Computed values

Task: estimate the GGA-PBE result for TlF [F-43m] (remark: without LO-TO splitting).
Answer: maximum zone-center phonon frequency (no LO-TO splitting) 137 1/cm